GW (G₀W₀@r²SCAN) gives C$_{16}$H$_{22}$O$_8$ (space group P$\bar{1}$, triclinic) (P = 3 GPa) a computed lowest direct bandgap of 5.126 eV. DFT-PBEsol predicts that chalcopyrite AgAlSe2 (space group I-42d) (+1.6% uniaxial strain along [110]) has a computed lowest direct bandgap of 1.065 eV. When unstrained AgAlSe2 (chalcopyrite, I-42d) is measured, the band gap is 2.55 eV. DFT-PBEsol gives Rb2VI5Br (space group I4mm) an enthalpy of formation of -1.12 eV/atom. PET-OMAD-S (machine-learned potential) predicts that CdIn$_2$SnAs$_3$P (space group Cm, monoclinic) (ordered Cm structure with 50% unlike-atom pairs) has an atomic volume of 27.4 Å3/atom.